First-principles data

tetragonal Ag2HgSnS4 (space group I-42m) / r2SCAN / volume 24.7 Å³ per atom
trigonal SrAlSn (space group P3m1) / linear response in r²SCAN / electron-phonon coupling λ in r2SCAN 0.64